Calculated properties

When KTl3Co2Cl8 (P-3m1) is calculated with r2SCAN+U+rVV10, the ΔHf is -1.2 eV atom⁻¹.